Calculated properties

crystal; space group; functional; incompressibility [GPa]
ordered PbSnSe₀.₅Te₁.₅; R-3m; PBEsol; 48
Pb₃SrO₄; Cmmm; HSE06; 96
BaYPd2Ga2; P-3m1; PBEsol; 64
Rb2K2AuBr2Cl; P2/m; LDA; 22